[DFT (r2SCAN)] In3Al2BN6 (space group P3m1): calculated smallest direct gap = 0.962 eV
[HSE06@PBE] ordered Cd0.5Mg0.5Te (space group P3m1), +1.6% biaxial strain parallel to (0001): calculated smallest direct gap = 1.996 eV
[DFT-LDA] InBAsSb (space group R3m): volume = 20.4 Å³ per atom
[DFT (PBEsol)] CdSnSSe (space group Pmm2) (remark: doubtful: it includes the strain energy of another functional's geometry): formation energy = -0.42 eV per atom